SrAg₂S₂ (space group P3̄m1, trigonal), (0001) surface, 6.9 Å thick film by hybrid DFT (HSE06) → mean distance to the nearest neighbour 2.646 Å, distance between the film's outermost nuclei 4.667 Å, shortest distance between two atoms 2.546 Å